Calculated properties

LaMg$_{2}$As$_{2}$, (10-11)-oriented slab, film thickness ~10 Å, plane indexed on the ordered lattice by DFT-r2SCAN → D(E) averaged from about 0.2 eV below to about 0.2 eV above E$_{F}$ 0.429 states/eV per atom